According to SOGGA11, cubic antiperovskite Ca3GeO (remark: doubtful) has a lowest optical phonon frequency at Γ (imaginary shown as negative) of 107.7 cm⁻¹. At the SCAN+rVV10 level, vanadium gallium germanide (V4GaGe) (space group P4/mmm) shows an electronic DOS in a window of about ±0.2 eV centered on the Fermi energy of 0.695 states/eV per atom.